Formula	Symmetry	Method	Reflectivity at 450 nm [%]	Reflectivity at 550 nm [%]	Reflectivity at 633 nm [%]	Reflectivity at 650 nm [%]
hexagonal Ni3Pt	P6_3/mmc	DFT-r2SCAN	61	66	71	72
tetragonal CrSb2F	I4/mmm	DFT-r2SCAN	56	58	59	59
orthorhombic ordered Rb0.5K0.5PbBi	Imm2	r²SCAN+rVV10	70	74	76	76
monoclinic RhPt3Sb4	P2/m	DFT-r2SCAN	55	62	67	68
Sc2In3Al	Cmmm	DFT-r2SCAN	58	58	59	60
tetragonal ordered HfPtCuIn0.5Al0.5	P-4m2	DFT-r2SCAN	39	41	54	57
Y6SnS5	C2/m	DFT-r2SCAN	32	30	27	27
tetragonal CaW2Si2C	P4/mmm	DFT-r2SCAN	47	54	51	52
orthorhombic Ag2Br2F	Pnma	DFT-r2SCAN	5	21	29	29
monoclinic NbRh6Ir2	C2/m	DFT-r2SCAN	70	73	74	74
monoclinic Co3NiB4	Pm	DFT-r2SCAN	49	57	60	60
tetragonal MgFePd2	P4/mmm	DFT-r2SCAN	53	64	67	66
hexagonal LaNi4Ga6	P-6m2	DFT-r2SCAN	47	54	63	65
cubic Tb3Se4	I-43d	DFT-r2SCAN	27	19	21	21
La3Ni2Si3	Cmcm	DFT-r2SCAN	48	50	47	47
Y5CTe4	I4	r²SCAN+rVV10	28	23	19	18
rhombohedral PaHICl	R3m	r²SCAN+rVV10	14	11	10	10
cubic AgHf2S4	Fd-3m	DFT-r2SCAN	35	25	19	18
Pd5BiTe	P4/mmm	DFT-r2SCAN	42	50	57	58
Zr12AlSn3	P4/mmm	DFT-r2SCAN	55	52	53	55
B2 iron monosilicide	-	DFT-r2SCAN	43	50	45	44
tetragonal Ta5Ga2Ge	I4/mcm	DFT-r2SCAN	50	51	52	52
Ti2PdSn	I4/mmm	DFT-r2SCAN	46	48	51	51
tetragonal Ru2AlSi	P4/mmm	DFT-r2SCAN	39	32	22	20
tetragonal Ru2PdAl3	P4/mmm	DFT-r2SCAN	41	40	36	37
tetragonal La2Rh4CuGa3	P-4m2	DFT-r2SCAN	51	58	58	57
rhombohedral CaPd6Ga12	R-3m	DFT-r2SCAN	67	64	65	65
Ag5Au4Al2	P2/m	DFT-r2SCAN	64	70	72	72
TiRh2Pt	P4/mmm	DFT-r2SCAN	72	64	65	67
Nb4RuPt3	Pmmm	DFT-r2SCAN	60	60	58	58
rhombohedral Ca2La2Zn3	R-3m	DFT-r2SCAN	52	61	62	60
tetragonal IrAl3	P4_2/mnm	DFT-r2SCAN	55	52	53	53